First-principles data

At the ωB97X-D3(BJ) level, gaseous Rh(NH2)(OAc)2 (name: bis(acetato)(amido)rhodium) shows a largest O-Rh-O angle of 170 degrees.